Q: What does PET-OMat-S (machine-learned potential) give for hexagonal Nb3ZrSi2Sn2 (#187)?
A: The elastic stiffness c44 is 119.6 GPa, the Voigt-Reuss-Hill Poisson ratio ν_VRH is 0.308, the longitudinal acoustic velocity (polycrystalline average) is 5.281 km s⁻¹, the polycrystalline transverse sound velocity is 2.779 km s⁻¹ and the Debye temperature from elastic constants is 340.4 K.

Task: estimate the PET-OMAD-S (machine-learned potential) result for GaAl4BSb6 (P3m1).
Answer: elastic stiffness c44 26.00 GPa, Voigt-Reuss-Hill Poisson ratio ν_VRH 0.275, calculated Vickers hardness (empirical relation) 4.347 GPa, longitudinal acoustic velocity (polycrystalline average) 4.445 km s⁻¹, polycrystalline transverse sound velocity 2.476 km s⁻¹ and Debye temperature from elastic constants 273.4 K